Within r²SCAN+U, MgSc$_{7}$Cr$_{8}$Te$_{8}$O$_{48}$ [P-1] is found to have a density of 5.26 g/cm³, an energy above competing phases of 28 meV/atom and a states at Fermi level of 0.20 per eV per atom. A (10-14)-oriented surface of calcite-type gallium borate [R-3c] was studied in r²SCAN+rVV10, where its ionization potential equals 7.8 eV. Within r²SCAN+U, Ca3V10O25 [P1] is found to have a formation energy of -2.6 eV/atom. Within r²SCAN+rVV10, NiOsSb4 [C2/m] is found to have a shear modulus of 58 GPa and a Young's modulus of 149 GPa. Within DD-RSH-CAM with spin-orbit coupling, PbSe (lead selenide) [Cmcm] is found to have a calculated excess of the least direct gap over the band gap by DD-RSH-CAM of 0.00 eV. ZrTi3As2 [I4mm] was studied in r2SCAN meta-GGA, where its density equals 6.31 g/cm³, its energy above competing phases equals 20 meV/atom, its cohesive energy equals 5.25 eV/atom and its states at Fermi level equals 0.51 per eV per atom. Within r²SCAN+rVV10, against HSE06's band edges, Pt on the Ga site in CuGaTeSe [I2$_{1}$2$_{1}$2$_{1}$] is found to have a defect's deepest level, from the nearer band edge of 0.52 eV. A (112)-oriented surface of ThNi$_{5}$Si$_{3}$ [Cmcm] (no spin) was studied in r2SCAN meta-GGA, where its surface energy equals 2.0 J/m2. A (01-12)-oriented surface of Zr$_{3}$N [R-3c] was studied in r2SCAN meta-GGA, where its surface energy equals 1.9 J/m2. SrBe(PO$_{4}$)F [P2$_{1}$/c] was studied in HSE06 hybrid DFT, where its calculated least direct gap equals 8.19 eV. A (011)-oriented surface of AgVOF$_{4}$ [P2$_{1}$/c] was studied in the study of adsorption in HSE06 (starting from r²SCAN's structures), where its adsorption energy of CO by HSE06 equals -0.62 eV. Within r²SCAN+rVV10, Pd$_{3}$InSnSe$_{2}$ [R-3m] is found to have a magnetic moment of 0.0 μB/atom.